ordered Sn1.5Si0.5Pb3 [R3m]
functional: LDA
volume: 34.0 Å³/atom